Calculated properties

RuCo2Ni2Si10 [R3m] by PET-OMat-S (machine-learned potential) => Hill shear modulus 43.97 GPa, isotropic Young's modulus in the Voigt–Reuss–Hill (VRH) scheme 120.3 GPa, elastic stiffness constant C11 206.0 GPa, elastic stiffness constant C12 119.9 GPa, elastic stiffness constant C13 122.6 GPa, elastic stiffness constant C33 225.9 GPa
orthorhombic W₃MoGeSi₇ [Pmm2, #25] by PET-MAD-S 1.6 (machine-learned potential) => Hill shear modulus 170.6 GPa, isotropic Young's modulus in the Voigt–Reuss–Hill (VRH) scheme 396.2 GPa, isotropic Poisson ratio (VRH) 0.161, polycrystalline P-wave velocity 6.713 km/s, polycrystalline transverse sound velocity 4.266 km/s, ΘD (elastic) 586.1 K